ZrGeO4 (space group I41/a), (001) surface, 5.3 Å film; PBEsol; E_surf 1.07 J m⁻²
Fe3CoB2 (space group Fmm2), (110)-oriented surface, thickness t = 3.6 Å; PBE; E_surf 2.58 J m⁻²
Rb2KScH6 (space group Fm-3m), (110)-oriented surface, thickness t = 13.0 Å; PBEsol (remark: doubtful: it includes the strain energy of another functional's geometry); E_surf 0.26 J m⁻²
AgNiCuAl (space group P4mm), (110) surface, 4.1 Å film; PBEsol; E_surf 1.50 J m⁻²
AuCuI2 (space group P3m1), (11-20)-oriented surface, thickness t = 8.9 Å; PBE; E_surf -0.10 J m⁻²
InAl2P3 (space group P3m1), (11-20)-oriented surface, thickness t = 8.0 Å; PBEsol+D3(BJ) (remark: doubtful: it includes the strain energy of another functional's geometry); E_surf 1.12 J m⁻²
MnFe2Ni3 (space group Pmmm), (110)-oriented surface, thickness t = 6.1 Å; MACE-MPA-0 (machine-learned potential); E_surf 2.02 J m⁻²
ZrTiO4 (space group P2/c), (001) surface, 7.6 Å film; PBEsol; E_surf 1.10 J m⁻²